* Zn2SeTe (space group P3m1), at 8 GPa: MACE-MPA-0 (machine-learned potential) lowest Γ-point phonon frequency excluding acoustic modes (imaginary reported as negative) 38.50 cm^-1
* Ge$_{2}$Ga$_{2}$Te$_{5}$ (space group P$\bar{3}$m1): PET-OMat-S (machine-learned potential) lowest Γ-point phonon frequency excluding acoustic modes (imaginary reported as negative) -61.97 cm^-1
* Mg$_{2}$ZnO$_{3}$ (space group P$\bar{3}$m1), -2% uniaxial strain parallel to [0001]: PBEsol lowest Γ-point phonon frequency excluding acoustic modes (imaginary reported as negative) 149.5 cm^-1
* AlMoN$_{2}$ (space group P$\bar{3}$m1), with the lattice vectors of VMoN$_{2}$: r2SCAN lowest Γ-point phonon frequency excluding acoustic modes (imaginary reported as negative) 221.4 cm^-1
* NaBeSb (space group P6$_{3}$/mmc), biaxial ε$_{∥}$ = -2.4%, (0001) plane: PBEsol+D3 lowest Γ-point phonon frequency excluding acoustic modes (imaginary reported as negative) 52.84 cm^-1
* Ga$_{5}$AlAs$_{6}$ (space group C222): PBE lowest Γ-point phonon frequency excluding acoustic modes (imaginary reported as negative) 71.71 cm^-1
* ordered Hg$_{0.5}$Cd$_{0.5}$Se (space group P3m1), shear strain of +4.5% between the [1$\bar{1}$00] and [0001] directions: Stillinger-Weber (force field) lowest Γ-point phonon frequency excluding acoustic modes (imaginary reported as negative) 58.28 cm^-1
* cubic Laves phase SrPd$_{2}$: PET-OMat-S (machine-learned potential) lowest Γ-point phonon frequency excluding acoustic modes (imaginary reported as negative) 80.15 cm^-1
* IrCo$_{3}$Si$_{4}$ (space group R3): GFN1-xTB (tight binding) lowest Γ-point phonon frequency excluding acoustic modes (imaginary reported as negative) 124.5 cm^-1
* LiInSe$_{2}$ (space group Pna2$_{1}$), biaxial ε$_{∥}$ = -2%, (010) plane: PBEsol lowest Γ-point phonon frequency excluding acoustic modes (imaginary reported as negative) 38.25 cm^-1, direction-averaged optical dielectric constant 5.982, polarization-averaged long-wavelength refractive index 2.446; vs experiment: LiInSe2 (Pna21): refractive index = 2.3818 (single crystal, at 650 nm, least principal value, as-grown crystal, n_X)
* Pb$_{3}$S$_{2}$Se (space group P$\bar{3}$m1), -0.75% uniaxial strain parallel to [0001]: PBEsol lowest Γ-point phonon frequency excluding acoustic modes (imaginary reported as negative) 46.59 cm^-1
* SrHfO$_{3}$ (space group R3m), at a pressure of 5 GPa: SevenNet-l3i5 (machine-learned potential) (remark: doubtful) lowest Γ-point phonon frequency excluding acoustic modes (imaginary reported as negative) 35.01 cm^-1